DFT results

r²SCAN+rVV10 predicts that LuPd(110) on SrGa₄O₇(001) has a shortest distance across of 2.12 Å. r²SCAN+rVV10 predicts that AlGaAs₂(001) [zincblende (100)] deposited on ZnSiAs₂(100), fit 4 (remark: not checked against measurements) has a valence offset (film less substrate) of -0.16 eV and a conduction offset (film less substrate) of -0.11 eV. HSE06 + spin-orbit coupling predicts that the Al₀.₈₇₅Ga₀.₁₂₅As₀.₆₂₅P₀.₃₇₅/InAlP (18.75% In) heterojunction, coherently strained to (001)-oriented AlP₀.₆₂₅Sb₀.₃₇₅ has an electron barrier from the first layer into the second of -0.129 eV, a hole barrier from the first layer into the second of 0.238 eV, a calculated first layer's gap of 1.789 eV and a calculated second layer's gap of 1.898 eV. r²SCAN+rVV10 gives cubic La₂O₃(110) on YScO₃(001) a work of separation of 1.76 J/m², a shortest distance across of 2.11 Å and an interface dipole of -1.71 eV. r²SCAN+rVV10 predicts that I4/mmm MoSi2(001) on Fm-3m TaN(100) has a work of separation of 3.29 J/m², a shortest distance across of 1.80 Å and a contact potential of 1.50 eV. r2SCAN meta-GGA gives NiSi₂(110)/Si(110), H interstitial at the interface (1.59×10¹⁴ per cm²) (remark: another sort of site lies lower; an idealized interface; this method failed its lab check) an energy relative to the main interface site (as an interstitial, in the interior of Si) of 1.14 eV, an energy relative to the main interface site (in place of Si, in the interface) of -0.09 eV, an energy relative to the main interface site (as an interstitial, in the interface) of 0.00 eV, an energy relative to the main interface site (in place of Si, in the first atomic layer of NiSi2) of -0.07 eV, an energy relative to the main interface site (in place of Si, in the interior of NiSi2) of 0.32 eV and an energy relative to the main interface site (as an interstitial, in the interior of NiSi2) of 1.30 eV. r²SCAN+rVV10 gives cubic ZnS(100) on CuCl(100), fit 2 a work of separation of 1.66 J/m², a shortest distance across of 2.18 Å and an interface dipole of 0.37 eV. r2SCAN meta-GGA gives V3Rh on AlGaAs2(001) an interface energy of 0.79 J/m². HSE06 hybrid DFT gives Si→Bi substitution at the Ti₅Si₃(101̄1)/Si(001) junction interface (1.69×10¹⁴ per cm²) (remark: another sort of site lies lower; the contact is strongly strained; a lone dopant may differ; an idealized interface; the same calculation in r2SCAN failed its lab check) a segregation energy (from the interior of Si) of -0.88 eV, a segregation energy (from the interior of Ti5Si3) of -1.39 eV and a partition energy (inside Ti5Si3 less inside Si) of 0.51 eV. r2SCAN meta-GGA gives a MoSi₂/Si(001) stack, with S segregated at the interface an interface energy of 1.57 J/m². r2SCAN meta-GGA gives a HfTa/a-HfSiO₄ stack (remark: a learned potential made the glass) a work function of the parted electrode of 3.499 eV and a unrelaxed work of separation of 2.390 J/m². r²SCAN with HSE06 band edges gives a Zn₃Al/a-Al₂O₃ stack (remark: a learned potential made the glass; doubtful) a hole barrier of 4.636 eV. r²SCAN+rVV10 predicts that ZnTe(110) on cubic LaAlO₃(110) has a work of separation of 0.47 J/m², a shortest distance across of 1.95 Å and an interface dipole of 0.52 eV. r²SCAN+rVV10 gives Cu₃Au(111) on MoC(101̄0) a work of separation of 3.20 J/m², a work of adhesion (at most twice the metal's surface energy) of 3.20 J/m², a contact angle of 15 degrees and a spacing of 1.70 Å. r²SCAN+rVV10 gives CaAg(111) on InGaZnO₄(112̄0) (remark: this method failed a lab check: work of separation) a work of separation of 2.51 J/m². r²SCAN with HSE06 band edges predicts that a crystalline Ti₃Ta/a-ZrO₂ stack (remark: a learned potential made the glass; doubtful) has a hole barrier of 4.25 eV.